Compound & Symmetry & Case & Theory & Remark & Result \\
\hline
MgBrAt & C2/m & Na substituting for Mg, 1 in 12 & BEEF-vdW & doubtful: the moment doesn't fit the electron count, so bands are partly filled on this k-mesh & total spin magnetic moment of the cell 0.617 μ_B; maximum local spin moment 0.074 μ_B \\
RuAgF6 & R-3, no. 148 & neutral ruthenium monovacancy (V_{Ru}), 32-atom host supercell & TASK & - & total spin magnetic moment of the cell 8 μ_B; maximum local spin moment 2.194 μ_B \\
LiNbO3-type ZnGeO3 & - & substitutional boron impurity at the germanium site (B_{Ge}), sublattice concentration 1/8 & r2SCAN meta-GGA & - & total spin magnetic moment of the cell 1 μ_B; maximum local spin moment 0.137 μ_B \\
Au & Im-3m, no. 229 & substitutional iron atom (Fe_{Au}), sublattice concentration 1/32 & DFT (PBEsol) & doubtful & total spin magnetic moment of the cell 3.129 μ_B \\
Ga4Al4P7As & P1, no. 1 & neutral hydrogen interstitial (H_{i}), 32-atom host supercell & N12-SX & doubtful & total spin magnetic moment of the cell 0.000 μ_B; maximum local spin moment 0.000 μ_B \\
MnB2SnO6 & R-3, no. 148 & substitutional gallium impurity at the boron site (Ga_{B}), sublattice concentration 1/8 & DFT-LDA & - & total spin magnetic moment of the cell 20 μ_B; maximum local spin moment 4.467 μ_B \\
pyrochlore Sc2Mn2O7 & - & substitutional yttrium impurity at the scandium site (Y_{Sc}), sublattice concentration 1/8 & r²SCAN+rVV10 & - & total spin magnetic moment of the cell 24 μ_B; maximum local spin moment 2.668 μ_B \\
minium (Pb3O4) & - & substitutional niobium impurity at the lead site (Nb_{Pb}) (6-fold site), sublattice concentration 1/12 & r2SCAN meta-GGA & doubtful & total spin magnetic moment of the cell 0.500 μ_B; maximum local spin moment 0.091 μ_B \\
tistarite (Ti2O3) & - & substitutional iron impurity at the titanium site (Fe_{Ti}), sublattice concentration 1/16 & HSE06 hybrid DFT & - & total spin magnetic moment of the cell 4 μ_B; maximum local spin moment 3.701 μ_B \\
W2MoAl3N6 & P3m1, no. 156 & neutral nitrogen monovacancy (V_{N}) (site 4 of 6), 48-atom host supercell & DFT (PBEsol) & doubtful & total spin magnetic moment of the cell 0.000 μ_B \\
CdZn7S8 & Pm, no. 6 & substitutional arsenic impurity at the sulfur site (As_{S}) (site 6 of 8), sublattice concentration 1/16 & DFT (PBEsol) & doubtful & total spin magnetic moment of the cell 0.333 μ_B; maximum local spin moment 0.096 μ_B \\
MgFePO5 & P1, no. 1 & neutral iron monovacancy (V_{Fe}), 32-atom host supercell & DFT-LDA & - & total spin magnetic moment of the cell 4 μ_B; maximum local spin moment 3.148 μ_B \\